{"compound": "HfS2Se4Sn2", "space_group": "C2/m", "method": "rVV10", "shear modulus (Hill average) [GPa]": 16.54, "Young's modulus (Hill average) [GPa]": 42.53, "Poisson's ratio (Hill average)": 0.286}
{"compound": "AgY4Zn", "space_group": "P4/mmm", "method": "r²SCAN+SOC", "density of states within about 0.4 eV of the Fermi level [states/eV per atom]": 1.148}
{"compound": "diamond cubic Sn", "system": "C on a lattice site, substituted fraction x = 1/32", "method": "hybrid DFT (HSE06)", "density of states within about 0.4 eV of the Fermi level [states/eV per atom]": 0.063}
{"compound": "In3AlAs4", "space_group": "Amm2", "system": "neutral In vacancy (site 2 of 2), 32-atom cell", "method": "DFT (r2SCAN)", "mean outward shift of the defect site's first shell of neighbours [Å]": -0.305, "largest shift of a host atom [Å]": 0.371}